Calculated properties

With r²SCAN + spin-orbit coupling, we obtain for monoclinic Na3Ca2PaS6 [No. 12] a valence spin splitting of 0.00 meV, a valence spin splitting coefficient α of 0.00 eV Å, a conduction spin splitting of 0.00 meV and a conduction spin splitting coefficient α of 0.00 eV Å.
Calculations on Tl3BrF2 [P21/m] with r²SCAN + spin-orbit coupling yield a valence spin splitting of 0.00 meV, a valence spin splitting coefficient α of 0.00 eV Å, a conduction spin splitting of 0.00 meV and a conduction spin splitting coefficient α of 0.00 eV Å.
Calculations on triclinic C12H9ClN2O4 [No. 2] with r²SCAN + spin-orbit coupling yield a valence spin splitting of 0.00 meV, a valence spin splitting coefficient α of 0.00 eV Å, a conduction spin splitting of 0.00 meV and a conduction spin splitting coefficient α of 0.00 eV Å.
With r²SCAN + spin-orbit coupling, we obtain for rhombohedral SrGa2Br6 [No. 146] a valence spin splitting of 20 meV and a conduction spin splitting of 0.00 meV.
With r²SCAN + spin-orbit coupling, we obtain for orthorhombic BaSnSi2O6 [No. 63] a valence spin splitting of 0.00 meV, a valence spin splitting coefficient α of 0.00 eV Å, a conduction spin splitting of 0.00 meV and a conduction spin splitting coefficient α of 0.00 eV Å.
Calculations on trigonal ordered GaSe0.5S0.5 [No. 164] with r²SCAN + spin-orbit coupling yield a valence spin splitting of 0.00 meV, a valence spin splitting coefficient α of 0.00 eV Å, a conduction spin splitting of 0.00 meV and a conduction spin splitting coefficient α of 0.00 eV Å.
With r²SCAN + spin-orbit coupling, we obtain for Rb2Ag2SrBr6 [C2/m] a valence spin splitting of 0.00 meV, a valence spin splitting coefficient α of 0.00 eV Å, a conduction spin splitting of 0.00 meV and a conduction spin splitting coefficient α of 0.00 eV Å.
Calculations on triclinic niobium tribromide [No. 2] with r²SCAN + spin-orbit coupling yield a valence spin splitting of 0.00 meV, a valence spin splitting coefficient α of 0.00 eV Å, a conduction spin splitting of 0.00 meV and a conduction spin splitting coefficient α of 0.00 eV Å.
Calculations on monoclinic Fr2OsO2F4 [No. 12] with r²SCAN + spin-orbit coupling yield a valence spin splitting of 0.00 meV, a valence spin splitting coefficient α of 0.00 eV Å, a conduction spin splitting of 0.00 meV and a conduction spin splitting coefficient α of 0.00 eV Å.
Calculations on monoclinic ordered Mg0.5Cd0.5Cl2 [No. 12] with r²SCAN + spin-orbit coupling yield a valence spin splitting of 0.00 meV, a valence spin splitting coefficient α of 0.00 eV Å, a conduction spin splitting of 0.00 meV and a conduction spin splitting coefficient α of 0.00 eV Å.
With r²SCAN + spin-orbit coupling, we obtain for trigonal RbBiHgF6 [No. 149] a valence spin splitting of 23 meV and a conduction spin splitting of 180 meV.
Calculations on orthorhombic RaMgS2 [No. 59] with r²SCAN + spin-orbit coupling yield a valence spin splitting of 0.00 meV, a valence spin splitting coefficient α of 0.00 eV Å, a conduction spin splitting of 0.00 meV and a conduction spin splitting coefficient α of 0.00 eV Å.
With r²SCAN + spin-orbit coupling, we obtain for monoclinic C10H22O2 [No. 14] a valence spin splitting of 0.00 meV, a valence spin splitting coefficient α of 0.00 eV Å, a conduction spin splitting of 0.00 meV and a conduction spin splitting coefficient α of 0.00 eV Å.
Calculations on monoclinic zinc hydrogen sulfate [No. 14] with r²SCAN + spin-orbit coupling yield a valence spin splitting of 0.00 meV, a valence spin splitting coefficient α of 0.00 eV Å, a conduction spin splitting of 0.00 meV and a conduction spin splitting coefficient α of 0.00 eV Å.
With r²SCAN + spin-orbit coupling, we obtain for TlCdTeBr [P3m1] a valence spin splitting of 64 meV and a conduction spin splitting of 460 meV.
With r²SCAN + spin-orbit coupling, we obtain for orthorhombic K5SbO4Br2 [No. 38] a valence spin splitting of 1 meV and a conduction spin splitting of 0.00 meV.